Formula & Symmetry & System & Method & Remark & Result \\
\hline
CsSiSe3 & P-1 & - & HSE06 & - & calculated smallest direct gap 2.574 eV \\
NaH3N3C3O3Cl & R3m & -2.25% biaxial strain in the (0001) plane & r²SCAN & without LO-TO splitting & highest phonon wavenumber at q = 0 (without LO–TO splitting) 3273 cm⁻¹ \\